{"compound": "Sr2AgSn6 intermetallic", "space_group": "Amm2", "system": "recoil-free γ-ray resonance absorption by tin-119", "method": "DFT (r2SCAN)", "mean IS (vs. CaSnO3 or SnO2) [mm/s]": 2.22}
{"compound": "Sr2AgZn3Sn4 intermetallic", "space_group": "P-4m2", "system": "recoil-free γ-ray resonance absorption by tin-119", "method": "DFT (r2SCAN)", "mean IS (vs. CaSnO3 or SnO2) [mm/s]": 2.05}
{"compound": "Y3Cu6Sn5 intermetallic", "space_group": "Immm", "system": "recoil-free γ-ray resonance absorption by tin-119", "method": "DFT (r2SCAN)", "mean IS (vs. CaSnO3 or SnO2) [mm/s]": 1.69}
{"compound": "Ca2Pt4InSn3 intermetallic", "space_group": "P-4m2", "system": "recoil-free γ-ray resonance absorption by tin-119", "method": "DFT (r2SCAN)", "mean IS (vs. CaSnO3 or SnO2) [mm/s]": 1.62}
{"compound": "Ba2InSn8 intermetallic", "space_group": "P-1", "system": "recoil-free γ-ray resonance absorption by tin-119", "method": "DFT (r2SCAN)", "mean IS (vs. CaSnO3 or SnO2) [mm/s]": 2.41}
{"compound": "ZrAuSn2 intermetallic", "space_group": "P4/nmm", "system": "recoil-free γ-ray resonance absorption by tin-119", "method": "DFT (r2SCAN)", "mean IS (vs. CaSnO3 or SnO2) [mm/s]": 1.95}
{"compound": "BaMgSn3 intermetallic", "space_group": "I-4m2", "system": "recoil-free γ-ray resonance absorption by tin-119", "method": "DFT (r2SCAN)", "mean IS (vs. CaSnO3 or SnO2) [mm/s]": 2.38}
{"compound": "SrSn3S4", "space_group": "Pm", "system": "119Sn Mössbauer spectrum", "method": "r2SCAN+rVV10", "mean IS (vs. CaSnO3 or SnO2) [mm/s]": 3.31}
{"compound": "La2Pt3AlSn4 intermetallic", "space_group": "P-4m2", "system": "recoil-free γ-ray resonance absorption by tin-119", "method": "DFT (r2SCAN)", "mean IS (vs. CaSnO3 or SnO2) [mm/s]": 1.62}
{"compound": "Sn5Ge3Br16", "space_group": "Cm", "system": "119Sn Mössbauer spectrum", "method": "r2SCAN+rVV10", "mean IS (vs. CaSnO3 or SnO2) [mm/s]": 4.11}
{"compound": "Mg4InSn3 intermetallic", "space_group": "Pmmm", "system": "recoil-free γ-ray resonance absorption by tin-119", "method": "DFT (r2SCAN)", "mean IS (vs. CaSnO3 or SnO2) [mm/s]": 2.42}
{"compound": "Sr2Zn5Sn3 intermetallic", "space_group": "P4mm", "system": "recoil-free γ-ray resonance absorption by tin-119", "method": "DFT (r2SCAN)", "mean IS (vs. CaSnO3 or SnO2) [mm/s]": 1.90}
{"compound": "calcium tin fluoride (CaSn2F6)", "space_group": "P-1", "system": "recoil-free γ-ray resonance absorption by tin-119", "method": "r2SCAN+rVV10", "mean IS (vs. CaSnO3 or SnO2) [mm/s]": 3.22}
{"compound": "Ca2NiPtSn4 intermetallic", "space_group": "Amm2", "system": "recoil-free γ-ray resonance absorption by tin-119", "method": "DFT (r2SCAN)", "mean IS (vs. CaSnO3 or SnO2) [mm/s]": 2.03}
{"compound": "LaCoSn2 intermetallic", "space_group": "Pnma", "system": "recoil-free γ-ray resonance absorption by tin-119", "method": "DFT (r2SCAN)", "mean IS (vs. CaSnO3 or SnO2) [mm/s]": 1.87}
{"compound": "scandium tin sulfide (Sc3SnS6)", "space_group": "R-3", "system": "recoil-free γ-ray resonance absorption by tin-119", "method": "DFT (r2SCAN)", "mean IS (vs. CaSnO3 or SnO2) [mm/s]": 2.45}
{"compound": "EuPd2Sn2 intermetallic", "space_group": "P4/nmm", "system": "recoil-free γ-ray resonance absorption by tin-119", "method": "DFT (r2SCAN)", "mean IS (vs. CaSnO3 or SnO2) [mm/s]": 1.79}
{"compound": "Sr2NiSn6 intermetallic", "space_group": "Amm2", "system": "recoil-free γ-ray resonance absorption by tin-119", "method": "DFT (r2SCAN)", "mean IS (vs. CaSnO3 or SnO2) [mm/s]": 2.15}
{"compound": "Sr2ScMg3Sn4 intermetallic", "space_group": "P-4m2", "system": "recoil-free γ-ray resonance absorption by tin-119", "method": "DFT (r2SCAN)", "mean IS (vs. CaSnO3 or SnO2) [mm/s]": 2.01}
{"compound": "SrPtSn3 intermetallic", "space_group": "I4mm", "system": "recoil-free γ-ray resonance absorption by tin-119", "method": "DFT (r2SCAN)", "mean IS (vs. CaSnO3 or SnO2) [mm/s]": 2.12}
{"compound": "calcium tin selenide (CaSn3Se4)", "space_group": "Cmmm", "system": "recoil-free γ-ray resonance absorption by tin-119", "method": "r2SCAN+rVV10", "mean IS (vs. CaSnO3 or SnO2) [mm/s]": 3.81}
{"compound": "Cu3Sn4", "space_group": "C2/m", "system": "119Sn Mössbauer spectrum", "method": "DFT (r2SCAN)", "mean IS (vs. CaSnO3 or SnO2) [mm/s]": 2.35}
{"compound": "CaAgSn2Te4", "space_group": "P2/m", "system": "119Sn Mössbauer spectrum", "method": "r2SCAN+rVV10", "mean IS (vs. CaSnO3 or SnO2) [mm/s]": 3.29}
{"compound": "Ce3Pb2Sn5 intermetallic", "space_group": "Cmmm", "system": "recoil-free γ-ray resonance absorption by tin-119", "method": "DFT (r2SCAN)", "mean IS (vs. CaSnO3 or SnO2) [mm/s]": 2.32}
{"compound": "Ce2Rh3Sn5 intermetallic", "space_group": "Cmc21", "system": "recoil-free γ-ray resonance absorption by tin-119", "method": "DFT (r2SCAN)", "mean IS (vs. CaSnO3 or SnO2) [mm/s]": 1.88}
{"compound": "BaMg6Sn4 intermetallic", "space_group": "P-6m2", "system": "recoil-free γ-ray resonance absorption by tin-119", "method": "DFT (r2SCAN)", "mean IS (vs. CaSnO3 or SnO2) [mm/s]": 2.01}
{"compound": "Tb2Rh3Sn5", "space_group": "Cmc21", "system": "119Sn Mössbauer spectrum", "method": "DFT (r2SCAN)", "mean IS (vs. CaSnO3 or SnO2) [mm/s]": 1.79}
{"compound": "La2Al3Sn3 intermetallic", "space_group": "Pmmm", "system": "recoil-free γ-ray resonance absorption by tin-119", "method": "DFT (r2SCAN)", "mean IS (vs. CaSnO3 or SnO2) [mm/s]": 2.27}
{"compound": "Y3NiSn2 intermetallic", "space_group": "Pnma", "system": "recoil-free γ-ray resonance absorption by tin-119", "method": "DFT (r2SCAN)", "mean IS (vs. CaSnO3 or SnO2) [mm/s]": 1.73}
{"compound": "LaSn2Bi3", "space_group": "Pmc21", "system": "119Sn Mössbauer spectrum", "method": "r2SCAN+rVV10", "mean IS (vs. CaSnO3 or SnO2) [mm/s]": 2.50}
{"compound": "Sr6Ga2Sn intermetallic", "space_group": "Immm", "system": "recoil-free γ-ray resonance absorption by tin-119", "method": "DFT (r2SCAN)", "mean IS (vs. CaSnO3 or SnO2) [mm/s]": 1.98}
{"compound": "BaIr2Sn2", "space_group": "P4/nmm", "system": "119Sn Mössbauer spectrum", "method": "DFT (r2SCAN)", "mean IS (vs. CaSnO3 or SnO2) [mm/s]": 1.69}